First-principles data

amorphous InGaZnO_x (In/Ga/Zn molar ratio 1/2/1), Ga atom (bonded to 4 O at 1.82 to 1.87 Å) (the higher in coupling of 2 such), pristine, quenched model 7 by r²SCAN with semicore states (remark: such values missed their lab check; a learned potential made the glass) → gallium-71 quadrupolar coupling C_Q 11.2 MHz
amorphous Ga-Zn-O with Ga:Zn = 2:1, Ga atom (bonded to 4 O; 2.52 Å from the defect) at interstitial H (charge +1; as a hydroxyl; nearest metals Zn at 2.4 Å, Ga at 2.4 Å, Ga at 2.5 Å, Zn at 2.6 Å and Ga at 2.7 Å) by LAK on r²SCAN geometries (remark: such values missed their lab check; a learned potential made the glass) → gallium-71 quadrupolar coupling C_Q -11.1 MHz
amorphous Ga₂O₃, Ga atom (bonded to 5 O at 1.88 to 2.01 Å), pristine, quenched model 8 by r²SCAN with semicore states (remark: such values missed their lab check; a learned potential made the glass; the sign means little, as η is near 1) → gallium-71 quadrupolar coupling C_Q 19.3 MHz
amorphous In-Ga-O with In:Ga = 1:2, Ga atom (bonded to 4 O; 1.78 Å from the defect) at an O vacancy with one H 3.4 Å away (charge +1; as H on metal; the missing O was bonded to 1 In and 3 Ga; the metals nearest to the vacant site are Ga at 1.8 Å, Ga at 2.0 Å, Ga at 2.2 Å, In at 2.7 Å and Ga at 3.3 Å) by r2SCAN meta-GGA (remark: such values missed their lab check; a learned potential made the glass) → gallium-71 quadrupolar coupling C_Q 29.2 MHz, asymmetry η_Q of the quadrupole coupling tensor 0.88